Computed values

| Compound | Space group | System | Functional | Energy relative to the R3 order [meV/atom] |
|---|---|---|---|---|
| GaAl3O6 | R-3 | R-3 order with 12% unlike pairs | DFT (PBEsol) | 1.462 |